r²SCAN+rVV10 run on alpha-cristobalite SiO2 (101) surface carrying 4.9 × 10¹⁴ single silanols/cm², band of the Mo-Cl stretch of Cl bonded to Mo (one mode per cell) at the reacting site after the step O-MoCl4* + H2O + H2O → O-MoCl3(OH)* + HCl + H2O (earlier: MoCl5 binds at O-H and loses Cl as HCl), in-plane cell area of 1.6 nm² (remark: such values missed their lab check in r2SCAN+rVV10; the product may have lower forms; less sure, as it couples to atoms that were held) finished: harmonic wavenumber = 415 cm-1, harmonic wavenumber with D in place of H = 416 cm-1
PBEsol + transition-state theory with r²SCAN vibrations run on palladium silicide in P-62m, #189, stoichiometric compound (remark: the same calculation in r2SCAN missed its lab check on diffusion in compounds; the vibrations may not be converged with the k-points; the crystal distorts easily, so it may depend on the cell; may be far off, as the crystal is nearly unstable; a lower path may exist) finished: log10 of the net-transport (not tracer) diffusivity of Pd in cm²/s at 100 °C (along c) = -31.2, log10 of the net-transport (not tracer) diffusivity of Pd in cm²/s at 300 °C (along c) = -21.6, log10 of the net-transport (not tracer) diffusivity of Pd in cm²/s at 400 °C (along c) = -19.0
RPBE//rev-vdW-DF2 run on CHCHCHC + O → CCHCHC + OH reaction with all species adsorbed on Rh(111) (remark: not checked against measurements) finished: reaction energy (each species adsorbed separately) = 0.07 eV
DFT-PBEsol run on Σ17 (410)/[001] symmetric tilt GB in a bcc Nb bicrystal (remark: not checked against measurements; the work of separation may be too high; may not be converged; may depend on the cell's size) finished: work of separation = 4.05 J/m²